{"compound": "the aqueous cleavage of the Si-O bond of Si(OH)3-OSiH3 (a cluster model of SiO2) by HO2⁻ (keeping its O-O bond)", "system": "3 further explicit waters, etchant at 1 mol/L, associative path", "method": "PBE0-D3(BJ)/SMD//B3LYP-D4", "remark": "this method missed its lab check; the change with temperature is unreliable", "base-10 logarithm of the per-bond Eyring rate in s⁻¹ at 80 °C and an etchant concentration of 1 mol L⁻¹": 2.4}
{"compound": "Sc-doped wurtzite AlN with Sc on 25% of cation sites", "system": "stress-free, one quasi-random Al36Sc12N48 cell", "method": "r2SCAN+rVV10", "average QTAIM atomic charge of Al [e]": 2.50, "average QTAIM atomic charge of Sc [e]": 1.88, "average QTAIM atomic charge of N [e]": -2.34}
{"compound": "the gas-phase reaction Be(OiPr)2 → BeH(OiPr) + Me2CO", "method": "r2SCAN-D4//PBE0-D3(BJ)", "remark": "not checked against measurements; the saddle lies below the separated products", "Δ‡H at 298 K (one step) [kJ/mol]": 149.7}
{"compound": "corundum (alumina)", "system": "Au at the Al position, in its lowest form at each charge", "method": "r2SCAN", "remark": "not checked against measurements", "relaxation volume for q = -2, EF at the VBM [Å³]": 16.7, "ΔV_rel (q = -2, EF = EC) [Å³]": 0.8, "biaxial strain coefficient of the formation energy ((001) plane, tensile strain positive) in charge state -2, Fermi energy at the valence-band maximum [meV/%]": -657, "strain derivative of the defect formation energy under uniaxial tension along [100], charge state -2, Fermi level at the VBM [meV/%]": -232}
{"compound": "the reaction RuO(acac)* → Ru(acac)* + O* on Ru(0001)", "system": "acac: acetylacetonate", "method": "r2SCAN+rVV10//rev-vdW-DF2", "remark": "this method puts whole depositions too far uphill", "reaction energy with each species adsorbed separately [eV]": -0.20}
{"compound": "low-density non-crystalline InGaZnO4 (mass density 5.24 g/cm³)", "system": "O atom (neighbours Zn at 1.92 Å (which has 4 O), Zn at 2.00 Å (4 O), In at 2.21 Å (5 O), In at 2.23 Å (6 O)), defect-free, quenched sample 5", "method": "LAK ΔSCF on r2SCAN geometries", "remark": "not checked against measurements; a learned potential made the glass", "O 1s XPS binding energy shift vs. the mean over O atoms in the defect-free film [eV]": -0.43}
{"compound": "nickel monoaluminide", "space_group": "Pm-3m", "system": "Si at the Al position, rich limits set by the pure elements or spontaneous vacancies, ignoring other compounds", "method": "optB86b-vdW on r2SCAN geometries", "remark": "not checked against measurements", "dissolution energy of Si from bulk Si (Ni-rich) [eV]": -0.94, "dissolution energy of Si from bulk Si (Al-rich) [eV]": 0.13}
{"compound": "the aqueous reaction HCl + Si(OH)3(N(SiH3)2) → SiCl(OH)3 + SiH3(NHSiH3)", "system": "undissociated molecules at 1 mol/L in pure water, no explicit solvent", "method": "ωB97M-V/SMD//B3LYP-D4", "remark": "checked against only a few measurements", "change in Gibbs energy on reaction at 25 °C [kJ/mol]": -29.9, "electronic reaction energy [kJ/mol]": -22.1}
{"compound": "clean molybdenum (110) surface", "system": "reaction C5H13O2Si* + H2O → C5H14O3Si + H* at a full inhibitor layer of trimethoxy(propyl)silane (bound by Si(nPr)(OMe)3 → SiC5H13O2* + CH2O* + ½ H2; 2.0 per nm²), 1.54 nm² cell", "method": "r2SCAN+rVV10", "remark": "this method missed its lab check on layers' densities and losses", "reaction energy from the separated reactants to the adsorbed products [eV]": -0.17, "overall reaction energy, separated reactants to separated products [eV]": 0.56, "reaction energy between isolated reactants and isolated products, surface annealed [eV]": 0.13, "desorption energy of the gaseous by-product [eV]": 0.73}
{"compound": "Si3N4 on polar-face Al0.25Ga0.75N", "system": "N atom (bonded to 3 Si at 1.76 to 1.82 Å; 3.3 Å from the defect's centre; 1.5 Å into the amorphous Si3N4 from the interface at the N face (000-1) of Al0.25Ga0.75N) at an N vacancy (charge +1; 1.4 Å into the amorphous Si3N4 from the interface at the N face (000-1) of Al0.25Ga0.75N) in a stack", "method": "HSE06 ΔSCF", "remark": "atoms' shifts narrowly missed their lab check; one small model of the interface; atoms move off their sites; includes this model's interface dipole", "N 1s binding energy shift referenced to the average in the interior of defect-free Al0.25Ga0.75N [eV]": 0.62}
{"compound": "amorphous InZnO_x (In/Zn = 1/2)", "system": "O atom (bonded to 4 Zn at 1.91 to 2.20 Å), defect-free, quenched sample 1", "method": "r2SCAN with semicore states", "remark": "such values missed their lab check; a learned potential made the glass", "oxygen-17 quadrupolar coupling C_Q [MHz]": 2.56}
{"compound": "neutral Sc atom interacting with a neutral Te atom in vacuum", "system": "lowest electronic state found, relative to the separate atoms", "method": "scalar-relativistic PBE0", "remark": "not checked against measurements", "potential energy of interaction with the atoms 0.6 Å apart [eV]": 1047.4, "potential energy of interaction with the atoms 0.7 Å apart [eV]": 617.4, "potential energy of interaction with the atoms 0.8 Å apart [eV]": 389.9, "potential energy of interaction with the atoms 0.9 Å apart [eV]": 258.4, "potential energy of interaction with the atoms 1 Å apart [eV]": 175.4, "potential energy of interaction with the atoms 1.1 Å apart [eV]": 119.4}
{"compound": "cleavage of the Si–N bond in the silicon nitride model cluster SiF3-NHSiH3 by aqueous OH⁻ in the presence of N(CH3)4⁺", "system": "3 further explicit waters, etchant at 1 mol/L, its parts already together, associative path", "method": "PBE0-D3(BJ)/SMD//B3LYP-D4", "remark": "this method missed its lab check; the change with temperature is unreliable; ωB97M-V's Si-N barriers are far below those from measured etch rates", "log₁₀(k_TST/s⁻¹) per bond (80 °C, [preassociated etchant] = 1 M)": 4.7}
{"compound": "amorphous InGaO_x (In/Ga = 1/5)", "system": "O atom (bonded to 1 In and 2 Ga; to 2 In and 2 Ga without the defect; 2.67 Å from the defect) at interstitial H (charge -1; as a hydroxyl; nearest metals Ga at 2.3 Å, Ga at 2.4 Å, In at 2.6 Å, Ga at 2.8 Å and Ga at 3.0 Å)", "method": "HSE06 on r2SCAN geometries", "remark": "such values missed their lab check; a learned potential made the glass; metals trap two of the electrons, and in HSE06 such forms are almost never as stable as charge +1", "oxygen-17 quadrupolar coupling C_Q [MHz]": 4.94}
{"compound": "amorphous multicomponent oxide with In, Ga and Zn cations in a mole ratio of 3:1:2", "system": "In atom (neighbours O at 2.06, 2.11, 2.15, 2.22 and 2.25 Å; nearest metal Zn at 3.21 Å), defect-free, quenched sample 5", "method": "HSE06 ΔSCF on r2SCAN geometries", "remark": "not checked against measurements; a learned potential made the glass", "In 3d XPS binding energy shift vs. the mean over In atoms in the defect-free film [eV]": 0.19}
{"compound": "the aqueous cleavage of the In-P bond of In(OH)2(H2O)-PH2 (a cluster model of InP) by water", "system": "1 further explicit water, in pure water, hydrolysis", "method": "LC-ωPBE-D3(BJ)/SMD//B3LYP-D4", "remark": "this method missed its lab check; in ωB97M-V/SMD it lies below a neighboring minimum, so is no barrier from that side; includes the metal's uptake of water; the metal may hold too few waters", "Gibbs free energy of TS2 (In–P bond cleavage) relative to the separated reactants at 25 °C [kJ/mol]": 45.3}